Simulation summary

S at the [1-10] Σ11 (332) symmetric tilt grain boundary in bcc Mo (one solute per 0.93 nm² of boundary area) was studied in r²SCAN (remark: this method missed its lab check), where its segregation energy at the most stable site, relative to a substitutional site in bulk Mo (negative = favorable segregation) equals -2.26 eV. Within r²SCAN, W at the Mo(110)/TiN(111) coincidence interface with Ti-terminated TiN (substituting on the most open Mo site, one solute atom per 0.98 nm², matched at 14:13 surface cells, rotated by 0.8°, TiN strained by 0.2% and -2.7%) (remark: not checked against measurements; an idealized interface, with no sites tried inside the TiN) is found to have a solute binding energy relative to a substitutional site in bulk Mo, negative if bound of 0.03 eV.